Calculated properties

1. single Ru atom adsorbed on a pseudomorphic Rh bilayer on Cu(111): transition-state theory on RPBE (remark: not checked against measurements; the adatom is metastable, as it's lower once it enters or rearranges the surface; the adatom is partly embedded, or the surface buckles under it; probably depends on the cell's size; functionals disagree on its spin; the added element's arrangement is assumed; the prefactor is assumed, and may be tenfold off; only a scale, as the barrier is under 3 kT) hopping rate per path in the easiest direction at 250 °C 9.1e+11 s⁻¹, hopping rate per path in the easiest direction at 400 °C 2e+12 s⁻¹